DFT results

When a Ga atom (neighbours O at 1.80, 1.80, 1.86 and 1.97 Å; nearest metal Zn at 2.96 Å; 2.42 Å from the defect) at interstitial H (charge +1; as a hydroxyl; nearest metals Ga at 2.4 Å, In at 2.6 Å, Zn at 2.8 Å, Ga at 3.2 Å and Zn at 3.3 Å) in amorphous InGaZnO4 of low density (4.75 g/cm³) is calculated with LAK ΔSCF on r2SCAN geometries (remark: not checked against measurements; a learned potential made the glass; without the cell's charged background, about 0.2 eV higher per unit of positive charge), the Ga 2p BE shift vs. mean Ga BE of the defect-free film is 0.33 eV.